Calculated properties

Task: estimate the ωB97M-V//ωB97X-D3(BJ) result for the gas-phase dissociation AlMe2(NEtMe)⁻ → AlMe(NEtMe) + CH3⁻ (remark: not checked against measurements; the ion is at best metastable).
Answer: dissociation energy at 0 K 3.34 eV

Q: What does ωB97M-V//ωB97X-D3(BJ) give for the gas-phase dissociation Ir(C5Me5)(C2H4)⁺ → Ir(C2H4)⁺ + C5Me5 (remark: not checked against measurements)?
A: The dissociation energy at 0 K is 5.33 eV.

Task: estimate the ωB97M-V//ωB97X-D3(BJ) result for the reaction CrOF2⁺(g) → CrOF⁺(g) + F(g) (remark: not checked against measurements).
Answer: dissociation energy at 0 K 2.91 eV

Task: estimate the ωB97M-V//ωB97X-D3(BJ) result for the gas-phase dissociation IrF(NH2)⁺ → Ir(NH2)⁺ + F (remark: not checked against measurements).
Answer: dissociation energy at 0 K 3.69 eV

Task: estimate the ωB97M-V//ωB97X-D3(BJ) result for RuBr2(CO)3⁺ → RuBr2(CO)2⁺ + CO (gas phase) (remark: not checked against measurements; a ground state's spin is unsure).
Answer: dissociation energy at 0 K 1.46 eV

Task: estimate the ωB97M-V//ωB97X-D3(BJ) result for the reaction SiH2F⁺(g) → SiH2⁺(g) + F(g) (remark: not checked against measurements).
Answer: dissociation energy at 0 K 6.35 eV

Q: What does ωB97M-V//ωB97X-D3(BJ) give for the gas-phase dissociation NiPr⁺ (rearranged) → iPr + N⁺ (parent molecule: isopropylnitrene) (remark: not checked against measurements)?
A: The dissociation energy at 0 K is 11.28 eV.

Q: What does ωB97M-V//ωB97X-D3(BJ) give for the gas-phase fragmentation of CHI2⁺ to H⁺ and neutral CI2 (remark: not checked against measurements)?
A: The dissociation energy at 0 K is 9.56 eV.

Task: estimate the ωB97M-V//ωB97X-D3(BJ) result for the gas-phase dissociation ZnCl(iPr-amd)⁺ → Zn(iPr-amd) + Cl⁺ (iPr-amd: N,N'-diisopropylacetamidinato) (remark: not checked against measurements).
Answer: dissociation energy at 0 K 10.12 eV

Q: What does ωB97M-V//ωB97X-D3(BJ) give for the gas-phase fragmentation of GeFI2⁺ to F⁺ and neutral GeI2 (remark: not checked against measurements)?
A: The dissociation energy at 0 K is 12.75 eV.

Q: What does ωB97M-V//ωB97X-D3(BJ) give for the gas-phase dissociation MoCpCl(CO)3⁺ → MoCp(CO)3 + Cl⁺ (remark: not checked against measurements)?
A: The dissociation energy at 0 K is 8.82 eV.

Q: What does ωB97M-V//ωB97X-D3(BJ) give for the gas-phase dissociation AlMe2(Me-amd)⁻ → AlMe(Me-amd) + CH3⁻ (Me-amd: N,N'-dimethylacetamidinato) (remark: not checked against measurements; the ion is at best metastable; a dipole-bound anion wouldn't show in this basis)?
A: The dissociation energy at 0 K is 3.01 eV.

Q: What does ωB97M-V//ωB97X-D3(BJ) give for the P(SH)2⁻ + SH dissociation channel of gas-phase P(SH)3⁻ (a loose complex of fragments) (remark: not checked against measurements)?
A: The dissociation energy at 0 K is 2.07 eV.

Task: estimate the ωB97M-V//ωB97X-D3(BJ) result for the gas-phase dissociation Hf(MeCp)2Me(OMe)⁻ → Hf(MeCp)2(OMe)⁻ + CH3 (remark: not checked against measurements; more diffuse functions might bind the anion more; the ion is at best metastable).
Answer: dissociation energy at 0 K 2.49 eV

Q: What does ωB97M-V//ωB97X-D3(BJ) give for the gas-phase dissociation Mo(NtBu)(NMe2)⁻ → Mo(NtBu)⁻ + NMe2 (remark: not checked against measurements)?
A: The dissociation energy at 0 K is 3.53 eV.

Task: estimate the ωB97M-V//ωB97X-D3(BJ) result for the gas-phase dissociation ZrCp(NMe2)3⁺ → Zr(NMe2)3 + Cp⁺ (remark: not checked against measurements).
Answer: dissociation energy at 0 K 5.84 eV

Q: What does ωB97M-V//ωB97X-D3(BJ) give for the gas-phase dissociation SiH3(StBu)⁻ → SiH3 + StBu⁻ (remark: not checked against measurements; the ion is at best metastable)?
A: The dissociation energy at 0 K is 0.99 eV.

Task: estimate the ωB97M-V//ωB97X-D3(BJ) result for the reaction SiBr2I⁺(g) → SiBr2⁺(g) + I(g) (remark: not checked against measurements).
Answer: dissociation energy at 0 K 3.10 eV

Task: estimate the ωB97M-V//ωB97X-D3(BJ) result for the gas-phase dissociation B(tBu)Cl2⁺ → BCl2 + tBu⁺ (remark: not checked against measurements).
Answer: dissociation energy at 0 K 1.17 eV

Task: estimate the ωB97M-V//ωB97X-D3(BJ) result for the reaction HNSi⁺(g) → SiN⁺(g) + H(g) (parent molecule: iminosilylene) (remark: not checked against measurements).
Answer: dissociation energy at 0 K 5.19 eV

Task: estimate the ωB97M-V//ωB97X-D3(BJ) result for the gas-phase dissociation CH3C≡CH⁺ → CH3CC⁺ (rearranged) + H (parent molecule: propyne) (remark: not checked against measurements).
Answer: dissociation energy at 0 K 4.09 eV

Q: What does ωB97M-V//ωB97X-D3(BJ) give for the gas-phase dissociation Mg(NH2)(NEtMe)⁺ → Mg(NH2) + NEtMe⁺ (rearranged) (remark: not checked against measurements)?
A: The dissociation energy at 0 K is 1.08 eV.

Q: What does ωB97M-V//ωB97X-D3(BJ) give for the gas-phase dissociation FeCl(CO)4⁺ → FeCl(CO)3 + CO⁺ (remark: not checked against measurements; far from the other functionals; a ground state's spin is unsure)?
A: The dissociation energy at 0 K is 7.15 eV.

Task: estimate the ωB97M-V//ωB97X-D3(BJ) result for the gas-phase dissociation WOCl4(OMe2)⁻ → WOCl4⁻ + Me2O (remark: not checked against measurements).
Answer: dissociation energy at 0 K 0.42 eV